DFT results

| Compound | Symmetry | Theory | Remark | Formation energy [eV/atom] |
|---|---|---|---|---|
| Rb4KF5 | I4/m, No. 87 | SCAN+rVV10 | doubtful: it includes the strain energy of another functional's geometry | -2.93 |
| TlAuI6 | C2/m | MACE-MPA-0 (machine-learned potential) | - | -0.38 |
| Sr4PbS5 | I4/mmm, No. 139 | optB86b-vdW | doubtful: it includes the strain energy of another functional's geometry | -2.03 |
| BaCuBSe3 | C2/m | rev-vdW-DF2 | doubtful: it includes the strain energy of another functional's geometry | -0.72 |
| V5Ge | Cmmm, No. 65 | r2SCAN | - | -0.22 |
| ScSnO2 | R-3m | LDA | doubtful: it includes the strain energy of another functional's geometry | -2.79 |
| Cs6TeSO8F2 | F-43m, No. 216 | r2SCAN | - | -2.03 |
| MgIr4 | I4/m, No. 87 | LDA | doubtful: it includes the strain energy of another functional's geometry | -0.11 |
| DyRh2Si2 | I4/mmm, No. 139 | PET-OMat-S (machine-learned potential) | - | -1.12 |
| K3ScH6 | C2/m | r2SCAN | - | -0.37 |
| Co2RhNiAgAl5 | Amm2, No. 38 | LDA | doubtful: it includes the strain energy of another functional's geometry | -0.59 |
| CeTeCl | P4/nmm, No. 129 | HSE06 | doubtful: it includes the strain energy of another functional's geometry | -2.38 |